* Al$_2$Zr$_2$O$_7$ (space group C2/m, no. 12): MACE-MPA-0 (machine-learned potential) energy of formation -3.17 eV per atom